## NiAl (Pm-3m), unsupported (110) film with a thickness of 5.06 nm, made, 25-layer slab at 300 K, current in the [001] direction, from site projections within atomic spheres
r²SCAN results
G_surf/G_total (ballistic, surface states having over 75% of their weight within 5 Å of the surface): 3 %